Computed values

## triclinic InAsS₃Se (space group No. 1)
r2SCAN results
harmonic average of the effective mass of holes over crystal directions: 0.921 mₑ
Hill shear modulus: 10.70 GPa
Young's modulus E in the Hill approximation: 26.96 GPa
ν_VRH: 0.260
longitudinal sound speed in the polycrystalline material: 2.984 km s⁻¹

## hexagonal LaYO₃ (space group No. 187), +1.6% (0001) biaxial strain, out-of-plane dimension fixed
r2SCAN results
harmonic average of the effective mass of holes over crystal directions: 1.677 mₑ
strain energy: 6.859 meV/atom
mean in-plane stress (negative in compression): 3.461 GPa

## monoclinic NaCN (space group No. 9), at 0.5 GPa
HISS results
remark: doubtful
harmonic average of the effective mass of holes over crystal directions: 3.714 mₑ

## monoclinic C₃F₅AuClN (space group No. 11)
r2SCAN+D3(BJ) results
remark: doubtful
harmonic average of the effective mass of holes over crystal directions: 2.054 mₑ

## rhombohedral Ge₃SbO₄F₃ (space group No. 146)
r2SCAN+rVV10 results
harmonic average of the effective mass of holes over crystal directions: 2.024 mₑ

## wurtzite AlAs (space group P63mc)
PBEsol+D3 results
harmonic average of the effective mass of holes over crystal directions: 0.300 mₑ

## trigonal AlPGeS (space group No. 156)
LDA+SOC results
harmonic average of the effective mass of holes over crystal directions: 0.456 mₑ

## orthorhombic SrHfO₃ (space group No. 63)
PBEsol results
harmonic average of the effective mass of holes over crystal directions: 2.350 mₑ